Computed values

Q: What does r2SCAN+rVV10//rev-vdW-DF2 give for cleavage of a bond to H in SiH3N(C(CH3)(NCH3))(CH3)* forming SiH2N(C(CH3)(NCH3))(CH3)* and H* on copper (111) (remark: the same calculation in rev-vdW-DF2 missed its lab check; it probably has a faster way to split)?
A: The activation energy from the adsorbed reactant is 0.03 eV and the ETS relative to the gas-phase reactant is -1.45 eV.

Task: estimate the ωB97M-V//ωB97X-D3(BJ) result for the gas-phase dissociation Mo(EtCp)2H2⁺ → Mo(EtCp)2H + H⁺ (remark: not checked against measurements).
Answer: ΔE of dissociation at 0 K 10.26 eV

Task: estimate the PBEsol result for ML GeS (structure type: SnS) (biaxial strain ε = +1%, uniform polarization switching, fixed cell) (remark: not checked against measurements).
Answer: transition barrier between opposite polarization states 106.92 meV per 4-atom cell

Q: What does a collision-limit estimate on ωB97M(2)//PBE0-D3(BJ) give for the gas-phase reaction [ZnMeI]2 → 2 ZnMeI (remark: not checked against measurements)?
A: The log₁₀ of the upper-bound high-pressure-limit rate coefficient in s⁻¹ at 200 °C is 10.2, the log₁₀ of the upper-bound high-pressure-limit rate coefficient in s⁻¹ at 300 °C is 11.2 and the log₁₀ of the upper-bound high-pressure-limit rate coefficient in s⁻¹ at 400 °C is 12.0.

Task: estimate the scalar-relativistic MP2 result for a neutral Al atom interacting with a neutral Si atom in vacuum (energy: CM frame, scattering: classical, potential: repulsive part, state: lowest found) (remark: not checked against measurements).
Answer: transport cross-section σtr at E = 100 eV 2.66 Å², transport cross-section σtr at E = 300 eV 1.41 Å², transport cross-section σtr at E = 1000 eV 0.644 Å² and transport cross-section σtr at E = 3000 eV 0.253 Å²

Q: What does r2SCAN give for a random bcc Mo0.75Nb0.25 alloy?
A: The lattice parameter a is 3.185 Å, the ⟨r_Mo-Mo⟩, mean bond length is 2.748 Å, the average Mo-Nb nearest-neighbor distance is 2.767 Å and the ⟨r_Nb-Nb⟩, mean bond length is 2.803 Å.

Q: What does r2SCAN on r2SCAN+rVV10 geometries give for a surface Ir atom (bonded to 9 Ir, and to C of the adsorbate; 0.1 Å above the adsorbate-free surface's top heavy atom; one of 2 alike) beside reacted CH2 (split into CH (on Ir) and H (on Ir)) on bare Ir(111) (coverage 0.98 per nm²) (remark: other products may be lower)?
A: The Q_Bader of Ir (ground state) is 0.06 e and the q_Bader(Ir) with the core hole (hole charge included) is -0.11 e.

Task: estimate the r2SCAN result for a Ga atom (bonded to 5 O; 3.79 Å from the defect) at an O vacancy holding one H (charge -1; as H on metal; the missing O was bonded to 2 In and 1 Ga; nearest metals In at 1.7 Å, In at 1.8 Å, In at 2.1 Å, In at 3.0 Å and In at 3.6 Å) in amorphous oxide with a metal composition of In:Ga:Zn = 4:1:1 (remark: not checked against measurements; a learned potential made the glass; it may ionize in a larger cell; metals trap two of the electrons, and in HSE06 such forms are almost never as stable as charge +1; without the cell's charged background, about 0.2 eV higher per unit of positive charge; with the core hole its sign may differ).
Answer: ΔEB(Ga 1s, initial state) with respect to the pristine-film Ga average -0.04 eV and initial-state Ga 1s core-level binding energy shift relative to the same atom in the defect-free structure -0.12 eV

Q: What does r2SCAN-D4//ωB97X-D3(BJ) give for the gas-phase ion-pair formation e⁻ + InH(OtBu) → InH⁻ + OtBu⁺ (rearranged) + e⁻ (remark: not checked against measurements)?
A: The Eth (thermochemical, 0 K) is 7.48 eV.

Task: estimate the ωB97X-D3(BJ) result for gaseous AuMe(NH3) (name: ammine(methyl)gold).
Answer: r(Au-C) 2.027 Å, r(Au-N) 2.169 Å and θ(C–Au–N) 180 deg

Q: What does HSE06 on r2SCAN geometries give for a Zn atom (bonded to 4 O; 3.62 Å from the defect) at an O vacancy holding one H (charge -1; as H on metal; the missing O was bonded to 2 In, 1 Ga and 1 Zn; nearest metals In at 2.1 Å, Zn at 2.1 Å, Ga at 2.1 Å, In at 2.2 Å and Zn at 3.3 Å) in amorphous oxide with a metal composition of In:Ga:Zn = 2:1:3 (remark: such values missed their lab check; a learned potential made the glass; metals trap two of the electrons, and in HSE06 such forms are almost never as stable as charge +1; includes a lasting rearrangement of the glass)?
A: The ⁶⁷Zn quadrupolar coupling constant C_Q is -22.6 MHz.

Task: estimate the r2SCAN with spin–orbit coupling result for ZrSb [P213] (r2SCAN structure).
Answer: Sharvin conductance per unit area through the (001) plane 0.389 ×10¹⁵ S/m², Sharvin conductance per unit area through the (110) plane 0.379 ×10¹⁵ S/m² and Sharvin conductance per unit area through the (111) plane 0.392 ×10¹⁵ S/m²